compound	space group	case	method	remark	result
wurtzite AlN	P63mc	Ta migration by the interstitial mechanism, path: the lowest for long-range travel within one plane, charge +2	r2SCAN	the supercell may bias an open shell's anisotropy; not checked against measurements	slope of migration energy vs. tensile biaxial strain in the (001) plane -32 meV/%; (∂E_m/∂ε)_min over orientations, uniaxial stress along [100], tension positive -78 meV/%; maximum strain derivative of the migration barrier over orientations, uniaxial stress along [100] (tensile strain positive) 44 meV/%
monoclinic hafnia	-	Mn hopping between interstitial positions, path: the lowest for long-range travel along one line, charge +2	PBEsol	a change of spin could lower the barrier; the supercell may bias an open shell's anisotropy; not checked against measurements	slope of migration energy vs. tensile biaxial strain in the (001) plane -2 meV/%; change in migration barrier per unit tensile strain, uniaxial stress along [100] -35 meV/%
4H-silicon carbide	-	Ti hopping between interstitial positions, path: the lowest for long-range travel within one plane, charge +2	HSE06	the supercell may bias an open shell's anisotropy; not checked against measurements	slope of migration energy vs. tensile biaxial strain in the (001) plane 127 meV/%; (∂E_m/∂ε)_min over orientations, uniaxial stress along [100], tension positive 15 meV/%; maximum strain derivative of the migration barrier over orientations, uniaxial stress along [100] (tensile strain positive) 99 meV/%
monoclinic InGaZnO₄ (IGZO)	P2/m, #10	Fe hopping between interstitial positions, with its cations ordered, path: the lowest for long-range travel along one line, charge +2	HSE06	a rival form or path lies close; the supercell may bias an open shell's anisotropy; not checked against measurements	slope of migration energy vs. tensile biaxial strain in the (001) plane 16 meV/%; change in migration barrier per unit tensile strain, uniaxial stress along [100] -21 meV/%
rutile SnO2	P42/mnm	Mn migration by the interstitial mechanism, path: the lowest for long-range travel along one line, charge +3	r2SCAN	the supercell may bias an open shell's anisotropy; not checked against measurements	slope of migration energy vs. tensile biaxial strain in the (001) plane -47 meV/%; change in migration barrier per unit tensile strain, uniaxial stress along [100] -9 meV/%